Simulation summary

We ran r²SCAN, calibrated on YPd15Sn4 in P4/mmm (element: Sn) and found that its ¹¹⁹Sn Mössbauer isomer shift is 1.73 mm/s.